{"formula": "gaseous CrO2(OH)(OtBu)⁻", "case": "doublet, anion of: (tert-butoxo)(hydroxo)dioxochromium", "xc": "ωB97X-D3(BJ)", "Hirshfeld spin population of the OH ligand": 0.03, "Hirshfeld spin population of the tert-butoxy group": 0.04}